{"formula": "alpha-MoB2", "sg": "P6/mmm", "case": "-0.5% uniaxial strain along [1-100]", "xc": "DFT (r2SCAN)", "mean transverse strain [%]": 0.145}
{"formula": "Fe4CoNi15", "sg": "P4/mmm", "case": "-3% uniaxial strain along [110]", "xc": "DFT (PBEsol)", "mean transverse strain [%]": 0.827}
{"formula": "hafnium indium carbide MAX phase", "case": "-3% uniaxial strain along [1-100]", "xc": "DFT (r2SCAN)", "mean transverse strain [%]": 0.619}
{"formula": "CaNi2Sb2O4Se2", "sg": "I4/mmm, tetragonal", "case": "-2.4% uniaxial strain along [110]", "xc": "r²SCAN+rVV10", "mean transverse strain [%]": 0.591}
{"formula": "MnFe6Co", "sg": "P4/mmm, tetragonal", "case": "-0.75% uniaxial strain along [001]", "xc": "DFT (PBEsol)", "mean transverse strain [%]": 0.269}
{"formula": "NbW4Mo5", "sg": "P4/mmm, tetragonal", "case": "+1% uniaxial strain along [001]", "xc": "DFT (r2SCAN)", "mean transverse strain [%]": -0.234}
{"formula": "InAl5As3P3", "sg": "P3m1, trigonal", "case": "-1.5% uniaxial strain along [11-20]", "xc": "hybrid DFT (HSE06)", "mean transverse strain [%]": 0.370}
{"formula": "CdIn2SiO6", "sg": "R3, rhombohedral", "case": "+1.5% uniaxial strain along [0001]", "xc": "DFT (r2SCAN)", "mean transverse strain [%]": -0.324}
{"formula": "K2MnCl4Br2", "sg": "I4/mmm, tetragonal", "case": "+1.2% uniaxial strain along [001]", "xc": "DFT (PBEsol)", "mean transverse strain [%]": -0.393}
{"formula": "CdI2-type vanadium(IV) telluride", "case": "+1% uniaxial strain along [0001]", "xc": "rev-vdW-DF2", "mean transverse strain [%]": -0.222}
{"formula": "stannite CZGeSe", "sg": "I-42m, tetragonal", "case": "+2% uniaxial strain along [110]", "xc": "DFT (r2SCAN)", "mean transverse strain [%]": -0.598}
{"formula": "Nb3Te2", "sg": "I4/mmm, tetragonal", "case": "+1.5% uniaxial strain along [110]", "xc": "r²SCAN+D3(BJ)", "mean transverse strain [%]": -0.348}
{"formula": "Mn2FeCoC4", "sg": "I-4, tetragonal", "case": "-2.4% uniaxial strain along [001]", "xc": "DFT (PBEsol)", "mean transverse strain [%]": 0.961}
{"formula": "Sr2FeIr4Ge3", "sg": "P-4m2, tetragonal", "case": "+1.5% uniaxial strain along [110]", "xc": "DFT (PBEsol)", "mean transverse strain [%]": -0.474}
{"formula": "Ti4GeC2P", "sg": "P-6m2, hexagonal", "case": "+0.5% uniaxial strain along [11-20]", "xc": "DFT (r2SCAN)", "mean transverse strain [%]": -0.112}
{"formula": "calcium nickel nitride", "sg": "P4/mmm, tetragonal", "case": "-0.8% uniaxial strain along [001]", "xc": "DFT (r2SCAN)", "mean transverse strain [%]": 0.124}
{"formula": "ordered Ga0.2Al0.8As", "sg": "I-4m2, tetragonal", "case": "+2% uniaxial strain along [110]", "xc": "hybrid DFT (HSE06)", "mean transverse strain [%]": -0.605}
{"formula": "Pd6NiAg", "sg": "P4/mmm", "case": "+0.5% uniaxial strain along [001]", "xc": "DFT (PBEsol)", "mean transverse strain [%]": -0.201}
{"formula": "Y3RhAgPdGa3", "sg": "P-6, hexagonal", "case": "-0.75% uniaxial strain along [11-20]", "xc": "DFT (r2SCAN)", "mean transverse strain [%]": 0.322}
{"formula": "TaRu", "sg": "P4/mmm", "case": "-0.75% uniaxial strain along [001]", "xc": "DFT (r2SCAN)", "mean transverse strain [%]": 0.262}
{"formula": "Mn2Co4AlGe", "sg": "P4/mmm", "case": "-1.5% uniaxial strain along [001]", "xc": "DFT (r2SCAN)", "mean transverse strain [%]": 0.515}
{"formula": "SrPbMo2O8", "sg": "I-4, tetragonal", "case": "+1.6% uniaxial strain along [001]", "xc": "hybrid DFT (HSE06)", "mean transverse strain [%]": -0.423}
{"formula": "InCuAl2O4", "sg": "P-6m2", "case": "-1.5% uniaxial strain along [11-20]", "xc": "DFT (PBEsol)", "mean transverse strain [%]": 0.271}
{"formula": "CdTeMoO6", "sg": "P-421m", "case": "+1% uniaxial strain along [110]", "xc": "r²SCAN+rVV10", "mean transverse strain [%]": -0.300}
{"formula": "PbSn4S5", "sg": "R-3m, rhombohedral", "case": "+1.2% uniaxial strain along [0001]", "xc": "DFT (PBEsol)", "mean transverse strain [%]": -0.422}
{"formula": "HfTiCoIn", "sg": "P4mm, tetragonal", "case": "+2% uniaxial strain along [110]", "xc": "DFT (PBEsol)", "mean transverse strain [%]": -0.846}
{"formula": "ordered AlAs0.4Sb0.6", "sg": "R-3m, rhombohedral", "case": "+1% uniaxial strain along [0001]", "xc": "DFT (r2SCAN)", "mean transverse strain [%]": -0.297}
{"formula": "niobium(IV) sulfide", "sg": "R-3m, rhombohedral", "case": "+3% uniaxial strain along [1-100]", "xc": "r²SCAN+D3(BJ)", "mean transverse strain [%]": -0.601}
{"formula": "Nb3Au2", "sg": "I4/mmm", "case": "+3% uniaxial strain along [001]", "xc": "DFT (r2SCAN)", "mean transverse strain [%]": -0.979}
{"formula": "Ni3In4Sn", "sg": "P4mm, tetragonal", "case": "+2.25% uniaxial strain along [110]", "xc": "DFT (r2SCAN)", "mean transverse strain [%]": -0.813}
{"formula": "NbCo2NiSi5", "sg": "P3m1", "case": "+0.5% uniaxial strain along [1-100]", "xc": "DFT (r2SCAN)", "mean transverse strain [%]": -0.145}
{"formula": "BaAuP", "sg": "P-6m2, hexagonal", "case": "+0.5% uniaxial strain along [0001]", "xc": "DFT (r2SCAN)", "mean transverse strain [%]": -0.102}